Simulation summary

Formula	System	Method	Remark	Result
atomic N adsorbed on bare NiSi(010), in the setting Pnma, whose b is the shortest axis	adsorbate density 0.89 nm^-2	RPBE	not checked against measurements; the thin slab distorts; the surface is metastable, as it has a lower form	adsorption energy (negative if bound) -5.46 eV; adsorption energy (against half a free N2 molecule) -0.40 eV
HiPr-amd adsorbed on Al/Ni-terminated NiAl(110)	HiPr-amd: N,N'-diisopropylacetamidine	r2SCAN+rVV10//rev-vdW-DF2	the same calculation in rev-vdW-DF2 missed its lab check	adsorption energy (negative if bound) -1.47 eV; formation energy (against CH4(g), NH3(g) and H2(g)) 6.13 eV
dicobalt hexacarbonyl tert-butylacetylene adsorbed on hydroxylated monoclinic HfO2(-111), with 2.3 terminal OH and 2.3 bridging OH per nm²	0.76 intact molecules per nm²	rev-vdW-DF2//r2SCAN+rVV10	not checked against measurements	adsorption energy (negative if bound) -0.87 eV
atomic Cl adsorbed on amorphous SiO2 with 4.1 F per nm²	adsorbate density 0.69 nm^-2	rev-vdW-DF2//r2SCAN+rVV10	not checked against measurements; one small patch, and a learned potential made the glass; the surface is metastable, as it has a lower form	adsorption energy (negative if bound) -0.40 eV; adsorption energy (against half a free Cl2 molecule) 1.01 eV
NH2 adsorbed on Si(100)-(2×1), with one NH2 and one H on each dimer, and every NH2 on the same side of the row	coverage 0.85 per nm², intact	HSE06-D3//r2SCAN+rVV10	not checked against measurements; at best metastable, as a reacted form is lower in r2SCAN+rVV10; a bond of the surface opens	adsorption energy (negative if bound) -1.86 eV
MoH2Cp2 adsorbed on Mo(110) precovered with 1.7 (Cp) per nm²	1.75 nm² cell	rev-vdW-DF2	this method missed its lab check on clean surfaces	adsorption energy (negative if bound) -4.15 eV
AlMe2(OiPr) adsorbed on TiN(111), with a full layer of NH in the places of the next N	coverage 1.08 per nm², intact	vdW-DF2	not checked against measurements; an idealized termination; counts from the monomer, though the vapour can be largely dimers	adsorption energy (negative if bound) -0.80 eV
PH3/Ru(0001), clean surface	0.99 intact molecules per nm²	vdW-DF2	the same calculation in r2SCAN+rVV10 missed its lab check; at best metastable, as a reacted form is lower in r2SCAN+rVV10	adsorption energy (negative if bound) -1.14 eV
Al(Me-amd)(CH3)2 adsorbed on Rh(111)	Me-amd: N,N'-dimethylacetamidinate	r2SCAN+rVV10//rev-vdW-DF2	the same calculation in rev-vdW-DF2 missed its lab check; some starts fell apart, so it may be short-lived; the slab's lower magnetic state isn't used	adsorption energy (negative if bound) -3.02 eV; formation energy (against Al(s), CH4(g), NH3(g) and H2(g)) 2.24 eV
AlMe3 adsorbed on fluorinated rutile TiO2(110), with 5.2 terminal F and 5.2 bridging F per nm²	0.87 intact molecules per nm²	RPBE-D3//r2SCAN+rVV10	not checked against measurements; the gap nearly closes, so it's sensitive to the cell and method; depends on the slab's thickness; counts from the monomer, though the vapour can be largely dimers; the surface is metastable, as it has a lower form; at best metastable, as a reacted form is lower in r2SCAN+rVV10	adsorption energy (negative if bound) -0.44 eV
MoCl5 adsorbed on bare Cu2O(111)	coverage 0.81 per nm², intact	HSE06-D3//r2SCAN+rVV10	not checked against measurements; partly dissociated, with a bond stretched by over 18%; the gap nearly closes, so it's sensitive to the cell and method; distant slab atoms move, so it may depend on the cell's size; the surface is metastable, as it has a lower form; at best metastable, as a reacted form is lower in r2SCAN+rVV10	adsorption energy (negative if bound) -4.94 eV
IrF5 adsorbed on Ir(211)	-	rev-vdW-DF2	this method missed its lab check	adsorption energy (negative if bound) -4.46 eV; formation energy (against Ir(s), HF(g) and H2(g)) 1.87 eV
S* on clean Cu(111)	adsorbate density 1.14 nm^-2	rev-vdW-DF2	the same calculation in r2SCAN+rVV10 missed its lab check	adsorption energy (negative if bound) -4.54 eV
MeOH adsorbed on a free monolayer of MoS2	0.72 intact molecules per nm²	ωB97M-V//r2SCAN+rVV10	not checked against measurements	adsorption energy (negative if bound) -0.26 eV
B2H6/Si0.5Ge0.5(100)-p(2×2), bare surface, buckled dimers	0.82 intact molecules per nm²	ωB97M-V//r2SCAN+rVV10	the same calculation in r2SCAN+rVV10 missed its lab check; one random arrangement of the alloy	adsorption energy (negative if bound) -0.45 eV
hexamethyldisiloxane adsorbed on hydroxylated α-Al2O3(0001), with 15.3 bridging OH per nm²	0.73 intact molecules per nm²	r2SCAN+rVV10	not checked against measurements	adsorption energy (negative if bound) -0.77 eV